Simulation summary

| crystal | space group | functional | remark | result |
|---|---|---|---|---|
| HfNb$_3$O$_6$ | R$\bar{3}$ | MACE-MPA-0 (machine-learned potential) | - | formation energy from the elements -2.74 eV per atom |
| TlIn$_3$H$_4$Se$_4$ | P1 | r²SCAN+D3(BJ) | - | calculated energy band gap 1.44 eV |
| CrMnCoSi | F$\bar{4}$3m | DFT-PBEsol | doubtful | total magnetic moment per atom 0.50 μB per atom |
| SrPtP | P$\bar{6}$m2 | MACE-MPA-0 (machine-learned potential) | without LO-TO splitting | maximum zone-center phonon frequency (no LO-TO splitting) 253 cm⁻¹ |
| CdSnAsSb | R3m | PET-OMat-S (machine-learned potential) | - | volume 33.0 A^3/atom |
| K$_2$ThSb$_2$ | P$\bar{3}$m1 | DFT-PBEsol | - | stiffness matrix element C33 16.67 GPa; stiffness matrix element C44 13.83 GPa; Poisson's ratio ν$_H$ in the Hill approximation 0.233; speed of sound (longitudinal, polycrystalline) 2.657 km/s; transverse elastic wave velocity in the polycrystal 1.568 km/s; Θ$_D$ (elastic) 155.3 K |
| Ta$_5$W$_4$ | P$\bar{3}$m1 | DFT-HSE06 | - | volume 16.9 A^3/atom |
| BaAg$_2$Zn | R$\bar{3}$m | rev-vdW-DF2 | - | calculated energy band gap 0.00 eV |
| Sr$_3$InO | Pm$\bar{3}$m | DFT-HSE06 | without LO-TO splitting | maximum zone-center phonon frequency (no LO-TO splitting) 220 cm⁻¹ |
| CaAg$_2$Sn | P4/mmm | PET-OMat-S (machine-learned potential) | without LO-TO splitting | maximum zone-center phonon frequency (no LO-TO splitting) 190 cm⁻¹ |
| Nb$_4$ZnAlC$_2$ | P$\bar{6}$m2 | DFT-PBEsol | - | formation energy from the elements -0.50 eV per atom |
| Ca2Ni4B4ON | Cmmm | DFT-PBEsol | - | formation energy from the elements -0.87 eV per atom |
| AsSeCl | C2/m | HSE06+D3(BJ) | - | calculated energy band gap 1.52 eV |
| VTa4NbC6 | P3m1 | DFT-PBEsol | without LO-TO splitting | maximum zone-center phonon frequency (no LO-TO splitting) 691 cm⁻¹ |
| BaInGeH | P3m1 | SevenNet-0 (machine-learned potential) | - | bulk modulus 29 GPa |
| ScCuRhSi$_2$ | I$\bar{4}$m2 | DFT-HSE06 | - | volume 14.9 A^3/atom |